## interstitial N in the Ir(100) subsurface, 1.7 N atoms/nm², most stable site 2.15 to 4.3 Å deep
BEEF-vdW on rescaled rev-vdW-DF2 geometries results
remark: the same calculation in rev-vdW-DF2 missed its lab check on pure metals; the real surface reconstructs, unlike this one
absorption energy (N taken from gaseous NH3 minus 3/2 H2, negative if exothermic): 3.73 eV
energy relative to N on the surface: 2.85 eV

## interstitial H in the Ru(0001) subsurface, 1.7 H atoms/nm², most stable site up to 2.15 Å deep
r2SCAN+rVV10 on rescaled rev-vdW-DF2 geometries results
remark: the same calculation in rev-vdW-DF2 missed its lab check on pure metals
absorption energy (H taken from gaseous ½ H2, negative if exothermic): 0.41 eV
energy relative to H on the surface: 1.10 eV

## interstitial F in the subsurface of Si-terminated CoSi2(111), 2.0 F atoms/nm², most stable site 2.58 to 5.16 Å deep
r2SCAN+rVV10 on rescaled rev-vdW-DF2 geometries results
remark: the same calculation in rev-vdW-DF2 missed its lab check on pure metals; the thin clean slab is slightly more stable with its upper planes slid
absorption energy (F taken from gaseous HF minus ½ H2, negative if exothermic): 2.66 eV
energy relative to F on the surface: 3.91 eV

## subsurface interstitial C under the Pd(111) surface, 1.7 C atoms/nm², most stable site up to 2.15 Å deep
rev-vdW-DF2 results
remark: this method missed its lab check on pure metals
absorption energy (C taken from gaseous CH4 minus 2 H2, negative if exothermic): 1.18 eV
energy relative to C on the surface: -0.67 eV

## subsurface interstitial N under the Cu(100) surface, 1.7 N atoms/nm², most stable site 2.15 to 4.3 Å deep
rev-vdW-DF2 results
remark: this method missed its lab check on pure metals
absorption energy (N taken from gaseous NH3 minus 3/2 H2, negative if exothermic): 2.66 eV
energy relative to N on the surface: 1.33 eV

## interstitial S in the Mo(110) subsurface, 1.8 S atoms/nm², most stable site 2.15 to 4.3 Å deep
BEEF-vdW on rescaled rev-vdW-DF2 geometries results
remark: the same calculation in rev-vdW-DF2 missed its lab check on pure metals; metastable, as a structure with a displaced host atom lies over 1 eV lower
absorption energy (S taken from gaseous H2S minus H2, negative if exothermic): 4.22 eV
energy relative to S on the surface: 7.14 eV

## interstitial C in the Rh(100) subsurface, 1.7 C atoms/nm², most stable site 2.15 to 4.3 Å deep
r2SCAN+rVV10 on rescaled rev-vdW-DF2 geometries results
remark: the same calculation in rev-vdW-DF2 missed its lab check on pure metals
absorption energy (C taken from gaseous CH4 minus 2 H2, negative if exothermic): 2.19 eV
energy relative to C on the surface: 1.53 eV

## S incorporated interstitially just under the mixed Ni–Si termination of NiSi(111), axes b < a < c, 1.3 S atoms/nm², most stable site 2.15 to 4.3 Å deep
BEEF-vdW on rescaled rev-vdW-DF2 geometries results
remark: the same calculation in rev-vdW-DF2 missed its lab check on pure metals; a host atom moved far off its site; metastable, as a structure with a displaced host atom lies over 1 eV lower
absorption energy (S taken from gaseous H2S minus H2, negative if exothermic): 3.09 eV
energy relative to S on the surface: 4.33 eV